{"formula": "Ge4Se3S", "sg": "P-1", "case": "interstitial Mg, an ordered alloy", "xc": "r²SCAN+rVV10", "minimum Mg–S interatomic distance in charge state +2 [Å]": 2.39}